Calculated properties

Zr5Zn(110) [#123], film thickness 4.5 Å by DFT-r2SCAN => mean distance to the nearest neighbour 2.894 Å, distance between the film's outermost nuclei 2.120 Å, shortest distance between two atoms 2.803 Å
3R-CuAlO2, Be dopant on an Al site (Be_Al), 1 of 7 replaced by DFT-PBEsol => substitution energy 2.67 eV
Pt2Ag, (11-20)-oriented film, ~12 Å thick ({110} of the parent cubic lattice), outermost Ag replaced by Li by optPBE-vdW => work function 4.65 eV
CaO2 [Pna21], (100) surface, 14.0 Å film by HSEsol => calculated band gap 3.89 eV